First-principles data

* cubic BN (F-43m, No. 216), H-C pair (H_i–C_B), charge -1, spin 1/2, about Cs symmetry, nucleus: N with 1 C at 1.44 Å and 3 B at 1.53 to 1.61 Å, 1.44 Å from the atom with the most spin, mean of 2 alike: DD-PBE0 on HSE06 geometries (remark: this charge is never the stable one) isotropic ¹⁴N hyperfine coupling a 9.07 MHz, axial ¹⁴N hyperfine coupling b (A∥ = a + 2b) 1.77 MHz, quadrupole coupling eQVzz/h of ¹⁴N 1.84 MHz, net spin on the atom (in its Voronoi cell) 0.029 electrons
* α-quartz GeO2 (P3121, No. 152), N-N pair (NO–NO), charge -1, spin 1/2, about C1 symmetry, nucleus: N with 2 Ge at 1.75 Å, part of the defect, 2.83 Å from the atom with the most spin: PBEsol on HSE06 geometries (remark: this charge is never the stable one) isotropic ¹⁴N hyperfine coupling a 56.6 MHz, axial ¹⁴N hyperfine coupling b (A∥ = a + 2b) 7.02 MHz, quadrupole coupling eQVzz/h of ¹⁴N -3.83 MHz, net spin on the atom (in its Voronoi cell) 0.169 electrons
* wurtzite AlN (P63mc, No. 186), substitutional Pt impurity at the Al site (PtAl), charge 0, spin 3/2, about C3v symmetry, nucleus: N with 3 Al at 1.87 Å and 1 Pt at 2.10 Å, 2.1 Å from the atom with the most spin: r2SCAN on HSE06 geometries (remark: in a test radical the isotropic part was over 25% off the all-electron value) isotropic ¹⁴N hyperfine coupling a 9.33 MHz, axial ¹⁴N hyperfine coupling b (A∥ = a + 2b) 2.93 MHz
* wurtzite GaN (P63mc), F on N's site next to Fe on Ga's site, charge +2, spin 5/2, about Cs symmetry, nucleus: N with 1 Fe at 1.92 Å and 3 Ga at 1.95 to 1.97 Å, 1.92 Å from the atom with the most spin: HSE06 isotropic ¹⁴N hyperfine coupling a 4.61 MHz, axial ¹⁴N hyperfine coupling b (A∥ = a + 2b) 0.94 MHz, quadrupole coupling eQVzz/h of ¹⁴N -0.64 MHz, field-gradient asymmetry η 0.46, net spin on the atom (in its Voronoi cell) 0.194 electrons, net s spin on the atom (in its PAW sphere) 0.009 electrons
* β-Si3N4, Si-Hf pair (SiN–HfSi), charge 0, spin 1/2, on the N site with 3 Si at a mean 1.74 Å, about C1 symmetry, nucleus: N with 3 Si at 1.71 to 1.72 Å, 3.87 Å from the atom with the most spin: PBEsol on HSE06 geometries isotropic ¹⁴N hyperfine coupling a 12.1 MHz, axial ¹⁴N hyperfine coupling b (A∥ = a + 2b) 1.16 MHz, quadrupole coupling eQVzz/h of ¹⁴N -2.01 MHz, net spin on the atom (in its Voronoi cell) 0.024 electrons
* sinoite (Si2N2O), O-F pair (ON–FO), charge +1, spin 1/2, about C1 symmetry, nucleus: N with 3 Si at 1.70 to 1.74 Å, 3.16 Å from the atom with the most spin: DD-PBE0 on HSE06 geometries (remark: this charge is never the stable one) isotropic ¹⁴N hyperfine coupling a 1.98 MHz, axial ¹⁴N hyperfine coupling b (A∥ = a + 2b) 0.41 MHz, quadrupole coupling eQVzz/h of ¹⁴N -2.43 MHz, net spin on the atom (in its Voronoi cell) 0.011 electrons
* monoclinic HfO2, Nb-N pair (NbHf–NO), charge -1, spin 1/2, on the O site with 4 Hf at a mean 2.20 Å, about C1 symmetry, nucleus: N with 1 Nb at 2.12 Å and 3 Hf at 2.12 to 2.17 Å, part of the defect, 2.12 Å from the atom with the most spin: HSE06 isotropic ¹⁴N hyperfine coupling a -2.00 MHz, axial ¹⁴N hyperfine coupling b (A∥ = a + 2b) 1.35 MHz, quadrupole coupling eQVzz/h of ¹⁴N -0.81 MHz, field-gradient asymmetry η 0.77, net spin on the atom (in its Voronoi cell) 0.019 electrons, net s spin on the atom (in its PAW sphere) -0.001 electrons
* m-ZrO2, N-Mg pair (NO–MgZr), charge 0, spin 1/2, on the O site with 3 Zr at a mean 2.09 Å, about C1 symmetry, nucleus: N with 1 O at 1.37 Å, 2 Zr at 2.24 to 2.26 Å and 1 Mg at 2.39 Å, part of the defect and with the most spin: HSE06 isotropic ¹⁴N hyperfine coupling a 29.4 MHz, axial ¹⁴N hyperfine coupling b (A∥ = a + 2b) 36.2 MHz, quadrupole coupling eQVzz/h of ¹⁴N -6.49 MHz, field-gradient asymmetry η 0.46, net spin on the atom (in its Voronoi cell) 0.707 electrons, net s spin on the atom (in its PAW sphere) 0.019 electrons
* anatase (TiO2), Y-N pair (YTi–NO), charge +1, spin 1/2, about Cs symmetry, nucleus: N with 1 O at 1.34 Å, 2 Ti at 1.98 to 2.13 Å and 1 Y at 2.42 Å, part of the defect and with the most spin: PBEsol on HSE06 geometries isotropic ¹⁴N hyperfine coupling a 13.3 MHz, axial ¹⁴N hyperfine coupling b (A∥ = a + 2b) 31.0 MHz, net spin on the atom (in its Voronoi cell) 0.611 electrons